First-principles data

compound  case  theory  remark  result
amorphous InGaZnO4 of low density (5.53 g/cm³)  random atom, defect-free  r²SCAN ΔSCF  not checked against measurements; a learned potential made the glass  Ga 2p BE shift vs. the defect-free film's Ga mean (average of 16 sites) 0.01 eV; lowest Ga 2p core-level shift among 16 sites, relative to the mean Ga 2p binding energy of the defect-free film -0.70 eV; Ga 2p chemical shift with respect to the average Ga 2p binding energy in the defect-free film, highest of 16 sites 0.50 eV; intersite spread in the chemical shift of the Ga 2p photoelectron binding energy (1σ, 16 sites) 0.30 eV; mean Ga 2p binding energy of the 13 sites bound to 4 O minus that of all Ga atoms in the defect-free film 0.01 eV; mean Ga 2p binding energy of the 3 sites bound to 5 O minus that of all Ga atoms in the defect-free film 0.02 eV
amorphous Ga-Zn-O with Ga:Zn = 5:1  Ga atom (neighbours O at 1.82, 1.84, 1.85 and 1.85 Å; nearest metal Ga at 3.07 Å), quenched sample no. 1, free of defects  LAK ΔSCF on r²SCAN geometries  not checked against measurements; a learned potential made the glass  Ga 2p BE shift vs. mean Ga BE of the defect-free film 0.21 eV
Al2O3 on In0.5Ga0.5As(110)  Ga atom (bonded to 1 O at 2.12 Å and 3 As at 2.42 to 2.57 Å; 1.0 Å into the In0.5Ga0.5As from the interface) in a stack  PBEsol ΔSCF on HSE06 geometries  atoms' shifts narrowly missed their lab check; one small model of the interface; the alloy is an ordered stand-in  core-level shift (CLS) of Ga 2p from its mean binding energy at interior sites of the In0.5Ga0.5As 0.45 eV; initial-state (IS) term of the Ga 2p core-level shift (CLS) with the mean line inside the In0.5Ga0.5As set to zero 0.17 eV; Ga 2p final-state shift vs. the mean BE inside the In0.5Ga0.5As layer 0.28 eV
amorphous In-Ga-Zn oxide (In:Ga:Zn = 3:1:1)  Ga atom (with a share of the trapped electrons; neighbours O at 1.85, 1.85, 1.89 and 1.91 Å; nearest metal In at 2.95 Å; 2.2 Å from the defect) at an O vacancy (charge 0; the missing O was bonded to 3 In and 1 Ga; nearest metals In at 2.1 Å, In at 2.1 Å, Ga at 2.2 Å, In at 2.4 Å and In at 2.6 Å)  r²SCAN ΔSCF  not checked against measurements; a learned potential made the glass; it may ionize in a larger cell  Ga 2p BE shift vs. mean Ga BE of the defect-free film 0.42 eV
amorphous Ga-Zn-O with Ga:Zn = 1:1  Ga atom (with a share of the trapped electrons; neighbours O at 1.86, 1.87 and 2.01 Å; nearest metal Ga at 2.38 Å; 4.33 Å from the defect) at an O vacancy holding one H (charge -1; as H on metal; the missing O was bonded to 3 Ga; nearest metals Ga at 1.8 Å, Ga at 1.9 Å, Ga at 2.3 Å, Zn at 3.1 Å and Zn at 3.2 Å)  r²SCAN ΔSCF  not checked against measurements; a learned potential made the glass; metals trap two of the electrons, and in HSE06 such forms are almost never as stable as charge +1; without the cell's charged background, about 0.2 eV higher per unit of positive charge  Ga 2p BE shift vs. mean Ga BE of the defect-free film -0.34 eV
a-Al2O3/a-InGa3Zn2O8 stack  Ga atom (bonded to 4 O at 1.79 to 1.95 Å; 2.2 Å from the defect's centre; 0.4 Å into the amorphous InGa3Zn2O8 from the interface) at an O vacancy with added 2 H (charge +4; 1.1 Å into the amorphous Al2O3 from the interface) in a stack  HSE06 ΔSCF  atoms' shifts narrowly missed their lab check; one small model of the interface; includes a wider rearrangement of the stack; atoms move off their sites; the passivant doesn't stay bonded at the defect  ΔBE (Ga 2p, same atom, with defect minus without) 1.04 eV
amorphous In-Ga-O with In:Ga = 1:1  Ga atom (neighbours O at 1.80, 1.83, 1.87 and 1.91 Å; nearest metal Ga at 3.07 Å), quenched sample no. 1, free of defects  LAK ΔSCF on r²SCAN geometries  not checked against measurements; a learned potential made the glass  Ga 2p BE shift vs. mean Ga BE of the defect-free film 0.29 eV
amorphous In-Ga-Zn-O (In:Ga:Zn = 1:1:4)  Ga atom (neighbours O at 1.80, 1.80, 1.82 and 1.92 Å; nearest metal Zn at 2.91 Å; 2.46 Å from the defect) at interstitial H (charge +1; as a hydroxyl; nearest metals Ga at 2.5 Å, Zn at 2.5 Å, Zn at 2.5 Å, Zn at 2.6 Å and Zn at 2.9 Å)  r²SCAN ΔSCF  not checked against measurements; a learned potential made the glass; without the cell's charged background, about 0.2 eV higher per unit of positive charge  Ga 2p BE shift vs. mean Ga BE of the defect-free film 0.11 eV
amorphous In-Ga-Zn-O (In:Ga:Zn = 1:1:2)  Ga atom (neighbours O at 1.77, 1.83, 1.86 and 2.06 Å; nearest metal Ga at 2.74 Å; 3.21 Å from the defect) at an O vacancy (charge +2; the missing O was bonded to 2 Ga and 1 Zn; nearest metals Zn at 1.9 Å, Ga at 2.2 Å, Zn at 2.5 Å, Zn at 2.6 Å and Ga at 2.9 Å)  r²SCAN ΔSCF  not checked against measurements; a learned potential made the glass; includes a lasting rearrangement of the glass; without the cell's charged background, about 0.2 eV higher per unit of positive charge  Ga 2p BE shift vs. mean Ga BE of the defect-free film 0.26 eV
amorphous In-Ga-Zn-O (In:Ga:Zn = 2:3:1)  Ga atom (with a share of the trapped electrons; neighbours O at 1.90, 1.93 and 1.98 Å; nearest metal Ga at 2.40 Å; 2.52 Å from the defect) at interstitial H (charge -1; as a hydroxyl; nearest metals Zn at 2.5 Å, Ga at 2.5 Å, Ga at 2.6 Å, Ga at 2.8 Å and Ga at 3.2 Å)  r²SCAN ΔSCF  not checked against measurements; a learned potential made the glass; metals trap two of the electrons, and in HSE06 such forms are almost never as stable as charge +1; without the cell's charged background, about 0.2 eV higher per unit of positive charge  Ga 2p BE shift vs. mean Ga BE of the defect-free film -0.29 eV
amorphous In-Ga-Zn oxide (In:Ga:Zn = 1:3:2)  Ga atom (neighbours O at 1.84, 1.89, 2.03 and 2.13 Å; H at 1.62 Å; nearest metal Zn at 2.83 Å; 1.62 Å from the defect) at an O vacancy holding one H (charge +1; as H on metal; the missing O was bonded to 3 Ga and 1 Zn; nearest metals Ga at 1.8 Å, Ga at 2.2 Å, Ga at 2.3 Å, Zn at 2.3 Å and Ga at 2.9 Å)  LAK ΔSCF on r²SCAN geometries  not checked against measurements; a learned potential made the glass; without the cell's charged background, about 0.2 eV higher per unit of positive charge  Ga 2p BE shift vs. mean Ga BE of the defect-free film 0.16 eV
amorphous In-Ga-Zn oxide (In:Ga:Zn = 2:1:1)  Ga atom (neighbours O at 1.84, 1.85 and 1.91 Å; H at 1.62 Å; nearest metal Zn at 2.69 Å; 1.62 Å from the defect) at an O vacancy holding one H (charge +1; as H on metal; the missing O was bonded to 2 Ga and 1 Zn; nearest metals Ga at 1.8 Å, Zn at 1.9 Å, Ga at 2.6 Å, Ga at 2.7 Å and Ga at 3.7 Å)  HSE06 ΔSCF on r²SCAN geometries  not checked against measurements; a learned potential made the glass; without the cell's charged background, about 0.2 eV higher per unit of positive charge  Ga 2p BE shift vs. mean Ga BE of the defect-free film 0.22 eV
SiO2 on the polar faces of GaN  Ga atom (bonded to 4 N at 1.94 to 1.97 Å; 3.4 Å from the defect's centre; 3.9 Å into the GaN from the interface at the N face (000-1) of GaN) at interstitial H (charge +1; 5.2 Å into the GaN from the interface at the N face (000-1) of GaN) in a stack  HSE06 ΔSCF  atoms' shifts narrowly missed their lab check; one small model of the interface  Ga 2p BE shift (reference: mean line position inside defect-free GaN) 0.45 eV
amorphous In-Ga-Zn-O (In:Ga:Zn = 1:2:1)  Ga atom (neighbours O at 1.86, 1.87, 1.88 and 1.93 Å; nearest metal Ga at 2.89 Å; 2.59 Å from the defect) at an O vacancy (charge +2; the missing O was bonded to 1 In and 2 Ga; nearest metals Ga at 2.0 Å, In at 2.4 Å, Ga at 2.6 Å, Zn at 2.6 Å and In at 3.2 Å)  HSE06 ΔSCF on r²SCAN geometries  not checked against measurements; a learned potential made the glass; includes a lasting rearrangement of the glass; without the cell's charged background, about 0.2 eV higher per unit of positive charge  Ga 2p BE shift vs. mean Ga BE of the defect-free film 0.55 eV
amorphous Ga-Zn oxide (Ga:Zn = 2:1)  Ga atom (with a share of the trapped electrons; neighbours O at 1.88, 1.89 and 1.92 Å; nearest metal Ga at 2.59 Å; 1.58 Å from the defect) at an O vacancy (charge 0; the missing O was bonded to 2 Ga and 2 Zn; nearest metals Ga at 1.4 Å, Ga at 1.6 Å, Zn at 2.1 Å, Zn at 2.6 Å and Ga at 3.4 Å)  r²SCAN ΔSCF  not checked against measurements; a learned potential made the glass  Ga 2p BE shift vs. mean Ga BE of the defect-free film -0.45 eV
amorphous Al2O3 on amorphous InGaZnO4  Ga atom (bonded to 4 O at 1.86 to 1.93 Å and 1 F at 1.91 Å; bonded to the added F; 0.8 Å into the amorphous InGaZnO4 from the interface) at an O vacancy with added F (charge +1; 2.3 Å into the amorphous InGaZnO4 from the interface) in a stack  PBEsol ΔSCF on HSE06 geometries  atoms' shifts narrowly missed their lab check; one small model of the interface  ΔBE (Ga 2p, same atom, with defect minus without) 0.64 eV; initial-state contribution to the Ga 2p core-level shift relative to the same atom without the defect 0.47 eV; final-state relaxation contribution to the Ga 2p BE shift vs. the same atom with no defect 0.17 eV
monoclinic Ga2O3  oxygen divacancy (VO–VO), charge 0, on the O site with 3 Ga at 1.84 to 1.94 Å, atom: Ga with 5 O at 1.89 to 2.03 Å, 2.1 Å from the defect  r²SCAN ΔSCF  such values missed their lab check, which had only other elements  Ga 2p BE shift referenced to the same crystallographic site in the pristine host 0.15 eV; Ga 2p binding energy minus its site-averaged value in the defect-free lattice 0.11 eV; initial-state component of the gallium 2p XPS chemical shift, referenced to the same crystallographic site in the defect-free host 0.38 eV; screening contribution to the Ga 2p binding-energy shift with respect to the corresponding site in the pristine crystal -0.23 eV
hexagonal GaN  lithium at the gallium position (LiGa), charge -2, atom: Ga with 4 N at 1.88 to 1.98 Å, 3.1 Å from the defect  PBEsol ΔSCF on r²SCAN geometries  such values missed their lab check, which had only other elements  Ga 2p core-level shift relative to the perfect crystal -0.93 eV
amorphous In-Ga-Zn oxide (In:Ga:Zn = 3:2:1)  Ga atom (neighbours O at 1.83, 1.85, 1.86 and 1.92 Å; nearest metal Zn at 2.79 Å; 2.92 Å from the defect) at interstitial H (charge +1; as a hydroxyl; nearest metals In at 2.5 Å, In at 2.7 Å, In at 2.7 Å, In at 2.9 Å and Ga at 2.9 Å)  HSE06 ΔSCF on r²SCAN geometries  not checked against measurements; a learned potential made the glass; without the cell's charged background, about 0.2 eV higher per unit of positive charge  Ga 2p BE shift vs. mean Ga BE of the defect-free film 0.16 eV
amorphous In-Ga-Zn-O (In:Ga:Zn = 2:2:1)  Ga atom (with a share of the trapped electrons; neighbours O at 1.87, 1.89 and 1.94 Å; nearest metal In at 2.65 Å; 4.68 Å from the defect) at interstitial H (charge -1; as a hydroxyl; nearest metals Ga at 2.3 Å, In at 2.5 Å, In at 2.7 Å, In at 2.9 Å and Zn at 3.2 Å)  HSE06 ΔSCF on r²SCAN geometries  not checked against measurements; a learned potential made the glass; metals trap two of the electrons, and in HSE06 such forms are almost never as stable as charge +1; without the cell's charged background, about 0.2 eV higher per unit of positive charge  Ga 2p BE shift vs. mean Ga BE of the defect-free film -0.42 eV
amorphous In-Ga oxide (In:Ga = 3:1)  Ga atom (neighbours O at 1.85, 1.86 and 1.92 Å; H at 1.57 Å; nearest metal In at 3.15 Å; 1.57 Å from the defect) at an O vacancy holding one H (charge +1; as H on metal; the missing O was bonded to 2 In and 1 Ga; nearest metals Ga at 1.8 Å, In at 2.6 Å, In at 2.6 Å, Ga at 2.9 Å and In at 3.6 Å)  r²SCAN ΔSCF  not checked against measurements; a learned potential made the glass; without the cell's charged background, about 0.2 eV higher per unit of positive charge  Ga 2p BE shift vs. mean Ga BE of the defect-free film 0.27 eV
amorphous In-Ga-Zn-O (In:Ga:Zn = 5:1:6)  Ga atom (with a share of the trapped electrons; neighbours O at 1.92, 1.93 and 1.94 Å; nearest metal Zn at 2.46 Å; 1.74 Å from the defect) at an O vacancy (charge 0; the missing O was bonded to 1 In, 1 Ga and 1 Zn; nearest metals Zn at 1.5 Å, Ga at 1.7 Å, In at 2.7 Å, Zn at 3.2 Å and Zn at 3.4 Å)  HSE06 ΔSCF on r²SCAN geometries  not checked against measurements; a learned potential made the glass; it may ionize in a larger cell  Ga 2p BE shift vs. mean Ga BE of the defect-free film -1.03 eV
amorphous In-Ga-Zn oxide (In:Ga:Zn = 1:4:1)  Ga atom (neighbours O at 1.85, 1.85, 1.89 and 1.89 Å; nearest metal Ga at 2.98 Å; 2.15 Å from the defect) at an O vacancy (charge +2; the missing O was bonded to 1 In and 2 Ga; nearest metals Ga at 1.7 Å, Ga at 2.1 Å, In at 2.8 Å, Zn at 3.0 Å and Ga at 3.4 Å)  LAK ΔSCF on r²SCAN geometries  not checked against measurements; a learned potential made the glass; without the cell's charged background, about 0.2 eV higher per unit of positive charge  Ga 2p BE shift vs. mean Ga BE of the defect-free film 0.71 eV
Al2O3 layer on the (0001) surface of Al0.25Ga0.75N  Ga atom (bonded to 2 N at 2.00 to 2.01 Å and 1 Al at 2.77 Å; 2.3 Å from the defect's centre; 0.5 Å into the Al0.25Ga0.75N from the interface at the Ga face (0001) of Al0.25Ga0.75N) at an N vacancy (charge +1; 1.5 Å into the Al0.25Ga0.75N from the interface at the Ga face (0001) of Al0.25Ga0.75N) in a stack  r²SCAN ΔSCF on HSE06 geometries  atoms' shifts narrowly missed their lab check; one small model of the interface; the glass has partly ordered; includes a wider rearrangement of the stack; atoms move off their sites  Ga 2p BE shift (reference: mean line position inside defect-free Al0.25Ga0.75N) 0.15 eV
amorphous In-Ga-O with In:Ga = 1:2  Ga atom (neighbours O at 1.84, 1.85 and 1.87 Å; H at 1.56 Å; nearest metal Ga at 2.96 Å; 1.56 Å from the defect) at an O vacancy holding two H (charge 0; as two H on metals; the missing O was bonded to 4 Ga; nearest metals Ga at 1.6 Å, Ga at 2.1 Å, Ga at 2.3 Å, Ga at 2.3 Å and Ga at 3.2 Å)  r²SCAN ΔSCF  not checked against measurements; a learned potential made the glass  Ga 2p BE shift vs. mean Ga BE of the defect-free film -0.14 eV
amorphous In-Ga-Zn oxide (In:Ga:Zn = 4:1:1)  Ga atom (with a share of the trapped electrons; neighbours O at 1.91, 1.91 and 1.92 Å; nearest metal Zn at 2.44 Å; 2.84 Å from the defect) at interstitial H (charge -1; as a hydroxyl; nearest metals Zn at 2.3 Å, Ga at 2.5 Å, In at 2.5 Å, Zn at 2.7 Å and Ga at 2.8 Å)  HSE06 ΔSCF on r²SCAN geometries  not checked against measurements; a learned potential made the glass; it may ionize in a larger cell; metals trap two of the electrons, and in HSE06 such forms are almost never as stable as charge +1; without the cell's charged background, about 0.2 eV higher per unit of positive charge  Ga 2p BE shift vs. mean Ga BE of the defect-free film -0.85 eV
amorphous In-Ga-Zn-O (In:Ga:Zn = 5:1:3)  Ga atom (neighbours O at 1.82, 1.83 and 1.89 Å; H at 1.72 Å; nearest metal Ga at 3.03 Å; 1.72 Å from the defect) at an O vacancy holding one H (charge +1; as H on metal; the missing O was bonded to 1 Ga and 2 Zn; nearest metals Ga at 1.9 Å, Zn at 2.0 Å, Zn at 2.3 Å, In at 3.0 Å and Ga at 3.4 Å)  LAK ΔSCF on r²SCAN geometries  not checked against measurements; a learned potential made the glass; without the cell's charged background, about 0.2 eV higher per unit of positive charge  Ga 2p BE shift vs. mean Ga BE of the defect-free film 0.72 eV